DFT results

r²SCAN molecular dynamics run on Cl-covered Cu(111) (9.1 Cl nm⁻², added to the bare surface), one impact of a neutral 15 eV Ar atom, incident along the normal, aimed at a point 0.1 Å from the highest atom, which is Cl, on a line that passes 0.11 Å from Cl 1.6 Å above the top and 1.10 Å from Cu 0.4 Å below the top, slab at 0 K (remark: not checked against measurements; one trajectory, not a mean) finished: E_kin(reflected Ar) = 1.02 eV, retained energy fraction of reflected Ar = 6.8 %, off-normal exit angle of the reflected Ar projectile = 12 degrees, Ar scattering angle on reflection (0 = undeflected) = 168 degrees
PBE0-D3(BJ) on r²SCAN+rVV10 geometries run on amorphous SiOCN network in which 11% of the atoms are hydrogen (simulation cell Si40O40N18C10H14), reaction Si-C + HCl → Si-Cl + H-C of one molecule with one Si-C bond, lowest found in a search over such bonds (remark: the same calculation in r2SCAN+rVV10 missed its lab check on reaction energies; the glass is a bond-switching model) finished: reaction energy ΔE referenced to the isolated molecule and the bare glass, negative if favorable = -2.92 eV